{"compound": "tin(II) selenide (SnSe)", "space_group": "No. 216", "method": "MACE-MPA-0 (machine-learned potential)", "remark": "doubtful: it includes the strain energy of another functional's geometry", "relative energy E_rel (reference: Pnma structure) [meV/atom]": 233.8}